DFT results

Formula, Symmetry, System, Method, Result
W4B3, "C2/m, No. 12", -, DFT (r2SCAN), net magnetization 0.00 Bohr magnetons per atom
VRu4Ga3, I4/mmm, (100) surface, the study of adsorption in HSE06+D4 (starting from r²SCAN's structures), HSE06-D4 adsorption energy of CO -2.62 eV
Ni4Cu3Al, I4/mmm, -, DFT (r2SCAN), calculated bandgap 0.00 eV
8H-SiC, "P6_3mc, No. 186", Ir on the Si site, "r²SCAN, against HSE06's band edges", donor energy level below the bottom of the conduction band 0.99 eV; depth ΔE of the deepest defect level from the closer of Ec and Ev 0.99 eV